{"formula": "amorphous indium-zinc oxide (1:2 In:Zn)", "case": "In atom (neighbours O at 2.16, 2.18, 2.26, 2.29 and 2.59 Å; nearest metal Zn at 2.86 Å; 1.78 Å from the defect) with the most spin in its sphere at an O vacancy with one H 2.4 Å away (charge 0; as H on metal; the missing O was bonded to 2 In and 1 Zn; the metals nearest to the vacant site are In at 1.8 Å, Zn at 1.8 Å, In at 2.4 Å, In at 3.1 Å and Zn at 3.7 Å)", "xc": "r2SCAN", "remark": "a learned potential made the glass; this form is never the stable one in HSE06", "net s spin on the atom (in its PAW sphere) [electrons]": 0.088, "net p spin on the atom (in its PAW sphere) [electrons]": 0.068, "net d spin on the atom (in its PAW sphere) [electrons]": 0.008}
{"formula": "TaSi2", "sg": "P6222", "case": "free-standing 0.87 nm thick (0001) film, 4 atomic layers", "xc": "r2SCAN", "relaxed interlayer spacing (layers 1 and 2 from the top) [Å]": 2.212, "relaxed interlayer spacing (layers 2 and 3 from the top) [Å]": 2.197, "relaxed interlayer spacing (layers 3 and 4 from the top) [Å]": 2.212}
{"formula": "aqueous Si-O scission with OH⁻ as the etching species (SiF3-OSi(OH)3 cluster for SiO2)", "case": "4 additional explicit water molecules, 1 M etchant, associative mechanism", "xc": "ωB97M-V/SMD//B3LYP-D4", "remark": "this method missed its lab check", "gas-phase electronic part of the Gibbs energy barrier at 25 °C [kJ/mol]": 119.8, "continuum solvation part of the Gibbs energy barrier at 25 °C [kJ/mol]": -52.7, "zero-point part of the Gibbs energy barrier at 25 °C [kJ/mol]": -9.7, "thermal enthalpy part of the Gibbs energy barrier at 25 °C [kJ/mol]": -6.1, "entropic (-TΔS) part of the Gibbs energy barrier at 25 °C [kJ/mol]": 14.5}
{"formula": "a single Bi adatom at a B step (with a triangular microfacet) of Rh(111)", "xc": "RPBE", "energy at the step's foot relative to the terrace [eV]": -0.519}
{"formula": "cubic diamond (C)", "case": "substitutional indium impurity, total magnetization (μB): 1 for q = 0, 0 for q = -1", "xc": "r2SCAN", "remark": "such values missed their lab check", "emission width at 0 K (electron capture at charge 0) [eV]": 0.26}
{"formula": "wurtzite AlN", "sg": "P63mc", "case": "Mg on Al's site next to Sc on Al's site, charge -1, atom: Mg with 4 N at 2.01 to 2.04 Å, part of the defect", "xc": "r2SCAN", "Bader charge of Mg (ground state) [e]": 1.61}
{"formula": "an adlayer of HCOO on Ir(100)", "case": "1.19 nm² cell", "xc": "r2SCAN+rVV10//rev-vdW-DF2", "mean formation energy per adsorbate (0.8 per nm², against H2O(g), CH4(g) and H2(g)) [eV]": 1.04, "mean formation energy per adsorbate (2.5 per nm², against H2O(g), CH4(g) and H2(g)) [eV]": 1.02, "mean formation energy per adsorbate (3.4 per nm², against H2O(g), CH4(g) and H2(g)) [eV]": 0.99, "mean formation energy per adsorbate (5.0 per nm², against H2O(g), CH4(g) and H2(g)) [eV]": 1.00, "mean formation energy per adsorbate (6.7 per nm², against H2O(g), CH4(g) and H2(g)) [eV]": 0.99, "mean formation energy per adsorbate (7.6 per nm², against H2O(g), CH4(g) and H2(g)) [eV]": 1.23}
{"formula": "one F atom on free-standing monolayer h-BN with a single B vacancy whose 3 rim atoms are replaced by O", "xc": "r2SCAN+rVV10", "remark": "bonds of the sheet break open", "zero-point correction to the barrier to pass through the sheet from where it lands [eV]": 0.00}